MgZn2Te3 in Cc, (101) surface, ending in MgZn2Te3 over MgZn2Te3, from the bulk band edges | r²SCAN+rVV10 | electron affinity: 3.44 eV
hexagonal Ca6GaN5 in P63/mcm, (0001) slab, outermost layer a half layer of Ca, subsurface 2 N, from the bulk band edges | DFT (r2SCAN) (remark: The ionisation energy lies outside the usual range, so it may be wrong) | electron affinity: 1.41 eV
SnB4S7 in Pmn21, (010) surface, ending in Sn over B2S2, from the bulk band edges | DFT (r2SCAN) | electron affinity: 2.37 eV
Sr2GdSbO6 in P21/c, (001) surface, ending in O over 2 Sr, from the bulk band edges | DFT (r2SCAN) | electron affinity: -0.08 eV
orthorhombic lanthanum yttriate in Pnma, (010) slab, outermost layer a half layer of LaO, subsurface O, from the bulk band edges | hybrid DFT (HSE06) | electron affinity: -1.78 eV
inverse spinel copper(II) gallate in Imma, (001) slab, outermost layer a half layer of Ga, subsurface 2 O, from the bulk band edges | DFT (r2SCAN) | electron affinity: 6.19 eV
orthorhombic K2CuNbS4 in Fddd, (001) slab, outermost layer K, subsurface 2 S, from the bulk band edges | r²SCAN+rVV10 | electron affinity: 2.65 eV
La4Cu3MoO12 in P21/m, (011) surface, ending in O over 2 O and La2MoO, from the bulk band edges | DFT (r2SCAN) | electron affinity: 4.91 eV
ZrVO4 in I41/a, (001) surface, ending in 2 O over ZrV, from the bulk band edges | r²SCAN+U | electron affinity: 4.96 eV
Ruddlesden–Popper Sr3Ti2O7 in I4/mmm, (110) slab, outermost layer a half layer of O, subsurface Sr3Ti2O3, from the bulk band edges | DFT (r2SCAN) | electron affinity: 3.69 eV
monoclinic zinc diarsenide in P21/c, (110) slab, outermost layer 2 Zn, subsurface As, from the bulk band edges | DFT (r2SCAN) | electron affinity: 3.99 eV
monoclinic TlAlBr4 in P2/c, (001) slab, outermost layer a half layer of Tl, subsurface Br, from the bulk band edges | r²SCAN+rVV10 | electron affinity: 2.18 eV
monoclinic CsSb2F7 in C2/c, (100) slab, outermost layer a half layer of Cs, subsurface F, from the bulk band edges | hybrid DFT (HSE06) | electron affinity: 0.05 eV
tetragonal AgCd2GaTe4 in I-42m, (101) slab, outermost layer a half layer of Ag, subsurface Te, from the bulk band edges | r²SCAN+rVV10 | electron affinity: 4.28 eV
orthorhombic CdSiAsP in I212121, (001) slab, outermost layer a half layer of As, subsurface CdSi, from the bulk band edges | hybrid DFT (HSE06) | electron affinity: 3.93 eV
CdZnTe2 in I-42d, (102) surface, ending in Te over Cd2Zn2Te2, from the bulk band edges | hybrid DFT (HSE06) | electron affinity: 3.81 eV
ZrS2 in P63mc, (0001) surface, ending in S over Zr, from the bulk band edges | r²SCAN+rVV10 | electron affinity: 5.27 eV
orthorhombic AuV2S4 in Imm2, (031) slab, outermost layer S, subsurface Au, S and V, from the bulk band edges | hybrid DFT (HSE06) | electron affinity: 5.14 eV
tetragonal cadmium oxyorthosilicate in P4/nmm, (100) slab, outermost layer a half layer of Cd, subsurface O, from the bulk band edges | DFT (r2SCAN) | electron affinity: 4.35 eV
monoclinic Ca2CuF8 in C2/m, (110) slab, outermost layer F, subsurface F and Ca, from the bulk band edges | hybrid DFT (HSE06) (remark: The electron affinity lies outside the usual range, so it may be wrong) | electron affinity: 8.03 eV
RbBaMnO4 in Pnma, (001) surface, ending in Ba over 2 O, from the bulk band edges | hybrid DFT (HSE06) | electron affinity: 1.11 eV
triclinic CaZrGeO5 in P-1, (110) slab, outermost layer 2 O, subsurface O, from the bulk band edges | DFT (r2SCAN) | electron affinity: 2.81 eV
monoclinic Sr2In2O5 in C2/m, (20-1) slab, outermost layer a half layer of O, subsurface Sr, from the bulk band edges | hybrid DFT (HSE06) | electron affinity: 0.96 eV
trigonal LaTiSbO6 in P312, (11-20) slab, outermost layer 2 O, subsurface O, from the bulk band edges | hybrid DFT (HSE06) | electron affinity: 3.60 eV
tetragonal Sr4As2O in I4/mmm, (101) slab, outermost layer Sr, subsurface As, from the bulk band edges | r²SCAN+rVV10 | electron affinity: 1.22 eV
monoclinic Ag2TeSeS2 in Cc, (11-1) slab, outermost layer 0.5 Ag (out of AgSe), subsurface S, from the bulk band edges | r²SCAN+rVV10 | electron affinity: 4.18 eV
orthorhombic Ba2YGaTe5 in Cmc21, (010) slab, outermost layer YTe, subsurface Te, from the bulk band edges | hybrid DFT (HSE06) | electron affinity: 4.21 eV
tetragonal Ba3Sc2O5S in P4/mmm, (113) slab, outermost layer a half layer of Sc2S, subsurface 2 O, from the bulk band edges | DFT (r2SCAN) | electron affinity: -0.16 eV
tetragonal Ag2Cu2O3 in I41/amd, (101) slab, outermost layer 2 O, subsurface AgCu3, from the bulk band edges | DFT (r2SCAN) | electron affinity: 4.79 eV
CuP15 in P-1, (001) surface, ending in P over 2 P, from the bulk band edges | hybrid DFT (HSE06) | electron affinity: 3.81 eV
pyrite platinum diphosphide, (110) slab, outermost layer P, subsurface Pt2P2, from the bulk band edges | DFT (r2SCAN) | electron affinity: 4.18 eV
monoclinic anhydrous magnesium perchlorate in P21/c, (010) slab, outermost layer O, subsurface Cl and O, from the bulk band edges | DFT (r2SCAN) | electron affinity: 3.43 eV